{"compound": "tetragonal Ag2RhTi", "space_group": "I4/mmm", "system": "at 1.5 GPa", "method": "HSE06", "remark": "without LO-TO splitting", "ω_max(Γ) [cm^-1]": 237}
{"compound": "triclinic Hg2Mg4S3Te3", "space_group": "P1", "method": "PET-OMAD-S (machine-learned potential)", "incompressibility [GPa]": 44}
{"compound": "chalcopyrite zinc tin phosphide", "space_group": "I-42d", "lab value": "formation enthalpy -86.6 kJ/mol", "method": "r2SCAN", "formation energy [eV atom⁻¹]": -0.3}
{"compound": "orthorhombic Ag2GeS2Te2Zn", "space_group": "Fmm2", "method": "PBEsol+D3(BJ)", "remark": "doubtful: it includes the strain energy of another functional's geometry", "formation energy [eV atom⁻¹]": -0.1}